Computed values

## actinium mononitride [P6$_3$mc, #186], Si dopant on a N site, 16.7% Si substitution
r2SCAN results
remark: doubtful: a missing or small moment may come from starting with too little spin, or none
density of electronic states g(E) within roughly 0.4 eV on either side of the Fermi level: 0.644 states/eV per atom